Simulation summary

| Compound | Symmetry | Method | Perceptual lightness L* | Color coordinate a* | CIELAB b* | CIE 1976 a,b chroma |
|---|---|---|---|---|---|---|
| tetragonal BaAg<sub>6</sub>Bi<sub>2</sub> | P4/mmm, no. 123 | r2SCAN+rVV10 | 74 | 3 | -5 | 6 |
| monoclinic Cu<sub>2</sub>Si<sub>2</sub>As<sub>3</sub>P | C2, no. 5 | r2SCAN | 50 | 6 | -21 | 22 |
| Y6AlTe3Se2 | C2/m | r2SCAN+rVV10 | 64 | 2 | 8 | 8 |
| CrSnSeF2 | P4/mmm | r2SCAN | 75 | -2 | 2 | 3 |
| ScHf4Se8 | R-3m | r2SCAN | 61 | -11 | -8 | 14 |
| monoclinic NiAuBi<sub>3</sub> | P2<sub>1</sub>/m, no. 11 | r2SCAN+rVV10 | 83 | 0.00 | 2 | 2 |
| cubic MoCr<sub>3</sub>N | Pm-3m, no. 221 | r2SCAN | 81 | 3 | 2 | 3 |
| cubic KNpB<sub>12</sub> | Fm-3m, no. 225 | r2SCAN | 63 | -5 | -2 | 6 |
| tetragonal Nd<sub>2</sub>MgGe<sub>2</sub> | P4/mbm, no. 127 | r2SCAN | 75 | -1 | 0.00 | 1 |
| monoclinic BaW<sub>16</sub>O<sub>42</sub>(P<sub>2</sub>O<sub>7</sub>)<sub>2</sub> | C2/m, no. 12 | r2SCAN+U | 36 | 38 | -1 | 38 |
| ordered Sr0.5Ca0.5YS2 | No. 10 | r2SCAN | 51 | 42 | 42 | 59 |
| Zr2RhZn | P4/mmm | r2SCAN | 78 | 3 | 9 | 9 |
| orthorhombic IrSn<sub>2</sub> | Cmce, no. 64 | r2SCAN | 70 | 1 | -5 | 5 |
| cubic ScZrRhZn | F-43m, no. 216 | r2SCAN | 67 | 3 | -2 | 3 |
| orthorhombic CoNiP | Pnma, no. 62 | r2SCAN | 77 | 2 | 5 | 5 |
| monoclinic Zr<sub>3</sub>CSe<sub>3</sub> | P2<sub>1</sub>/m, no. 11 | r2SCAN | 67 | 3 | 5 | 6 |